Computed values

1. La2PTe (R3m), neutral Te interstitial, 28-atom cell: TM density of states within about 0.4 eV of the Fermi level 0.433 states/eV per atom
2. Sr-Au-Ag compound SrAu2Ag2 (I4/mmm, no. 139): HSE06 hybrid DFT density of states within about 0.4 eV of the Fermi level 0.295 states/eV per atom